First-principles data

At the HSE06 on r2SCAN geometries level, an In atom (bonded to 4 O; 3.02 Å from the defect) at interstitial H (charge +1; as a hydroxyl; nearest metals Zn at 2.6 Å, In at 2.7 Å, In at 3.0 Å, In at 3.0 Å and In at 3.0 Å) in amorphous In-Ga-Zn oxide (In:Ga:Zn = 2:1:1) (remark: such values missed their lab check, which had only other elements; a learned potential made the glass; includes a lasting rearrangement of the glass) shows a quadrupole coupling C_Q of ¹¹⁵In of 264 MHz.

At the r2SCAN on HSE06 geometries level, C on B's site next to C on N's site in BN in F-43m (charge +1, spin 1/2, about Cs symmetry, nucleus: N with 1 C at 1.52 Å and 3 B at 1.58 to 1.60 Å, 2.43 Å from the atom with the most spin) (remark: in a test radical the isotropic part was over 25% off the all-electron value) shows an isotropic ¹⁴N hyperfine coupling a of 3.18 MHz and an axial ¹⁴N hyperfine coupling b (A∥ = a + 2b) of 1.76 MHz.

According to HSE06 on r2SCAN+rVV10 geometries, antipolar orthorhombic (Pbca) Hf0.5Zr0.5O2 with La on 6.25% of the cation sites and Ta on 6.25% of the cation sites (clamped to the polar phase's (001) plane at 0% biaxial strain, in its own lowest orientation, one quasi-random Hf14Zr14La2Ta2O64 cell) (remark: not checked against measurements) has an energy relative to the polar Pca21 film of -7.0 meV per formula unit.

According to r2SCAN meta-GGA, an O atom (bonded to 2 In and 1 Ga; 3.82 Å from the defect) at an O vacancy holding two H (charge +2; as one H on metal and a hydroxyl; the missing O was bonded to 2 In and 2 Ga; nearest metals Ga at 1.8 Å, Ga at 1.9 Å, In at 2.7 Å, In at 3.2 Å and Ga at 3.5 Å) in amorphous ternary oxide containing indium and gallium in a mole ratio of 2 to 1 (remark: such values missed their lab check; a learned potential made the glass; includes a lasting rearrangement of the glass) has a quadrupole coupling C_Q of ¹⁷O of 3.56 MHz and a field-gradient asymmetry η of 0.53.

According to r2SCAN meta-GGA, Co interstitial at the (111) ISF in Ge in Fd-3m (q = +1) has a magnetic moment of Co (on the lowest site in the fault) of 1.57 μB and a magnetic moment of Co (far from the fault) of 1.75 μB.

According to HSE06 hybrid DFT, a V(O)-V(O) pair in monoclinic HfO₂ in P2₁/c (on O bonded to 4 Hf at 2.20 Å on average and O bonded to 3 Hf at 2.08 Å on average, magnetization 0 μB per cell at charge +2 and 1 μB per cell at charge +1, not the lowest-energy form at charge +2) (remark: the pair isn't bound at some charges; the host also self-traps holes; such energies were too low in their lab check) has a vertical emission energy if radiative (hole capture at charge +1) of 2.80 eV and a vertical photoionization energy (hole release from charge +2) of 4.45 eV.

According to G0W0@ωB97X-D3(BJ)//ωB97X-D3(BJ), gaseous Pt(CO)3(NMe3) (name: tricarbonyl(trimethylamine)platinum) (remark: not checked against measurements) has a binding energy of occupied level 1 (counted from the highest, with levels of like energy grouped) of 7.9 eV, a binding energy of occupied level 2 (counted from the highest, with levels of like energy grouped) of 8.5 eV, a binding energy of occupied level 3 (counted from the highest, with levels of like energy grouped) of 10.1 eV, a binding energy of occupied level 4 (counted from the highest, with levels of like energy grouped) of 10.8 eV, a binding energy of occupied level 5 (counted from the highest, with levels of like energy grouped) of 13.5 eV and a binding energy of occupied level 6 (counted from the highest, with levels of like energy grouped) of 13.9 eV.

According to r2SCAN+rVV10 on rev-vdW-DF2 geometries, an ordered monolayer of the phosphonic acid C10H6F17O3P (R-PO(OH)2 → RPO3* + H2, R = 1H,1H,2H,2H-perfluorodecyl) on bare (110)-oriented NiAl surface (packing density 3.46 molecules/nm², 2 per supercell) (remark: not checked against measurements) has a reaction energy per molecule (from the uncoated surface and the gas, negative if favourable) of -3.04 eV and a work function of the uncoated surface of 4.87 eV.

At the ωB97X-D3(BJ) level, the gas-phase Zn(C₂H₅)₂ + NH₂ → Zn(C₂H₄)(C₂H₅) + NH₃ abstraction transition state (reaction path with 2S+1 = 2) shows a magnitude of the imaginary frequency of 1358 cm-1, a Zn-N distance (additional bond between the two reactants) of 1.98 Å, a Zn-N Mayer bond order (additional bond between the two reactants) of 0.64, a total Hirshfeld charge on the first reactant's atoms of 0.11 e and a net spin population on the first reactant's atoms of 0.87.

According to LAK on r2SCAN geometries, an O atom (bonded to 3 Ga; 3.86 Å from the defect) at interstitial H (charge +1; as a hydroxyl; nearest metals Ga at 2.4 Å, Ga at 2.5 Å, Ga at 2.5 Å, Ga at 2.6 Å and Ga at 3.0 Å) in glassy Ga₂O₃ (remark: such values missed their lab check; a learned potential made the glass; the sign means little, as η is near 1) has a quadrupole coupling C_Q of ¹⁷O of 4.73 MHz.

At the r2SCAN on HSE06 geometries level, an Y(Hf)-Y(Zr) pair in HfZrO₄ in Pc (polar orthorhombic phase, Hf and Zr in alternate (001) planes, charge -1, spin 1/2, about C1 symmetry, nucleus: Hf with 7 O at 2.06 to 2.22 Å, 2.12 Å from the atom with the most spin) (remark: this charge is never the stable one; the isotropic part lacks core polarization) shows an isotropic ¹⁷⁷Hf hyperfine coupling a of -18.0 MHz and an axial ¹⁷⁷Hf hyperfine coupling b (A∥ = a + 2b) of -0.56 MHz.

At the G0W0@ωB97X-D3(BJ)//ωB97X-D3(BJ) level, gaseous AsEt2 (name: diethylarsenic) (remark: not checked against measurements) shows a binding energy of occupied level 13 (counted from the highest, with levels of like energy grouped) of 17.2 eV, a binding energy of occupied level 14 (counted from the highest, with levels of like energy grouped) of 17.9 eV, a binding energy of occupied level 15 (counted from the highest, with levels of like energy grouped) of 20.0 eV, a binding energy of occupied level 16 (counted from the highest, with levels of like energy grouped) of 21.1 eV, a binding energy of occupied level 17 (counted from the highest, with levels of like energy grouped) of 24.2 eV and a binding energy of occupied level 18 (counted from the highest, with levels of like energy grouped) of 24.5 eV.